Simulation summary

At the DFT-r2SCAN level, a neutral Zn vacancy in PtZnAl₄As₄ in I-4 shows a change in net spin moment caused by a single vacancy of 2 μB.

According to r2SCAN+rVV10, a neutral Sr vacancy in Sr₂₄As₂₈Te₂₇ in Pm has a change in net spin moment caused by a single vacancy of 0.00 μB.

According to DFT-r2SCAN, a neutral S vacancy in Ca₄SiS₂ in Cmcm has a change in net spin moment caused by a single vacancy of 0.00 μB.

According to DFT-r2SCAN, a neutral O vacancy in Dy₂MgHfO₆ in P2₁/c (remark: 4f moments left out) has a change in net spin moment caused by a single vacancy of 0.00 μB.

At the DFT-r2SCAN level, a neutral Sn vacancy in RhSn4 in I41/acd shows a change in net spin moment caused by a single vacancy of 0.00 μB.

At the DFT-r2SCAN level, a neutral Te vacancy in Cu₂ZnSiTe₂Se₂ in C2 shows a change in net spin moment caused by a single vacancy of 0.00 μB.

At the DFT-r2SCAN level, a neutral N vacancy in Zr₃₆Cd₁₅In₃N₁₉ in P3m1 shows a change in net spin moment caused by a single vacancy of 0.00 μB.

According to DFT-r2SCAN, a neutral N vacancy in AlTi₃N₄ in Pm-3m has a change in net spin moment caused by a single vacancy of 0.00 μB.

According to r2SCAN+rVV10, a neutral O vacancy in Ba3AuO4 in I4/mmm has a change in net spin moment caused by a single vacancy of 0.00 μB.

According to DFT-r2SCAN, a neutral Pd vacancy in Pd₅Tl₃ in Cmcm has a change in net spin moment caused by a single vacancy of 0.00 μB.

At the DFT-r2SCAN level, a neutral S vacancy in Sr₄W₃S₇ in Fm-3m shows a change in net spin moment caused by a single vacancy of 0.00 μB.

At the DFT-r2SCAN level, a neutral O vacancy in K₂CdOsO₆ in Fm-3m shows a change in net spin moment caused by a single vacancy of 1.99 μB.

According to DFT-r2SCAN, a neutral N vacancy in ZnIn₂Ga₄SnN₈ in P-4 has a change in net spin moment caused by a single vacancy of 0.00 μB.

According to r2SCAN+rVV10, a neutral Te vacancy in Ca₂In₂As₂Te in P6₃/mmc has a change in net spin moment caused by a single vacancy of 0.00 μB.

At the DFT-r2SCAN level, a neutral Se vacancy in BaCa₁₁Si₄Se₁₀ in P2₁/m shows a change in net spin moment caused by a single vacancy of 0.88 μB.

According to DFT-r2SCAN, a neutral Hg vacancy in Y₄AgHg₃ in Im-3m has a change in net spin moment caused by a single vacancy of 0.00 μB.

At the r2SCAN+rVV10 level, a neutral Te vacancy in SmAgTe₂ in P3m1 (remark: 4f moments left out) shows a change in net spin moment caused by a single vacancy of 0.00 μB.

According to DFT-r2SCAN, a neutral Se vacancy in TlSmSe₂ in R-3m (remark: 4f moments left out) has a change in net spin moment caused by a single vacancy of 0.00 μB.

According to r2SCAN+rVV10, a neutral Se vacancy in LaYCdSe₄ in Imma (remark: unsure) has a change in net spin moment caused by a single vacancy of 0.00 μB.

At the r2SCAN+U level, a neutral O vacancy in Na₆BaHf₂Ti₆O₂₀ in R-3 shows a change in net spin moment caused by a single vacancy of 2 μB.

At the HSE06+D3 level, a neutral S vacancy in TlBi₂In₃S₉ in P2₁/m shows a change in net spin moment caused by a single vacancy of 0.00 μB.

According to DFT-r2SCAN, a neutral S vacancy in BaCuScS₃ in Cmcm has a change in net spin moment caused by a single vacancy of 0.00 μB.

According to r2SCAN+U, a neutral O vacancy in Co₂ScAl₃O₈ in R-3m has a change in net spin moment caused by a single vacancy of 0.00 μB.

According to r2SCAN+rVV10, a neutral Sb vacancy in Li2BiSbSe4 in R-3m has a change in net spin moment caused by a single vacancy of 0.00 μB.